Crystal & System & Functional & Result \\
\hline
the fourth transition state in the aqueous cleavage of the Si-N bond of SiF3-N(SiH3)2 (a cluster model of silicon nitride) by H2O2 (keeping its O-O bond) & 3 further explicit waters, etchant at 1 mol/L, associative path; at this point: Si-O forms & ωB97M-V/SMD//B3LYP-D4 & Si-N Wiberg bond order (bond to the leaving group) 0.46; IAO partial charge of the central Si 1.96 e; IAO-derived partial atomic charge on the N being displaced -1.10 e; bond order (Wiberg) of the nascent Si–O bond 0.12 \\
the fourth transition state in the aqueous cleavage of the Si-N bond of Si(NH2)2(OH)-NHSiH3 (a cluster model of silicon nitride) by acid hydrolysis with H3O⁺ & 6 further explicit waters, etchant at 1 mol/L, associative path; at this point: 2 H transfers & ωB97M-V/SMD//B3LYP-D4 & Si-N Wiberg bond order (bond to the leaving group) 0.77; IAO partial charge of the central Si 1.77 e; IAO-derived partial atomic charge on the N being displaced -1.19 e \\